- bilayer of GaSe-type Ga2SSe (Se-Ga-Ga-S from the bottom) on ZrS2 midway between AbC AbbA and AbC BccB stacking, sites lettered from the bottom, anions in capitals, strained to a common lattice: rev-vdW-DF2 (remark: not checked against measurements; sensitive to the choice of valence shells) energy relative to AbC AbbA stacking 21.48 meV per unit cell, interlayer spacing between the facing atomic planes 3.184 Å
- bilayer of GaSe-type GaInS2 (S-In-Ga-S from the bottom) on ZrS2 with its upper layer shifted 7/12 of the cell's long diagonal from AbC CaaC stacking, sites lettered from the bottom, anions in capitals, strained to a common lattice, AbC AbbA is at 1/3: r2SCAN+rVV10 (remark: not checked against measurements) energy relative to AbC AbbA stacking 14.70 meV per unit cell, interlayer spacing between the facing atomic planes 3.152 Å, electrostatic potential step (vacuum above minus below) 425.9 mV
- bilayer of GaSe-type GaInS2 (S-In-Ga-S from the bottom) on PtSe2 with its upper layer shifted 5/12 of the cell's long diagonal from AbC CaaC stacking, sites lettered from the bottom, anions in capitals, strained to a common lattice, AbC AbbA is at 1/3: r2SCAN+rVV10 (remark: not checked against measurements) energy relative to AbC AbbA stacking 8.71 meV per unit cell, interlayer spacing between the facing atomic planes 3.154 Å, electrostatic potential step (vacuum above minus below) 485.5 mV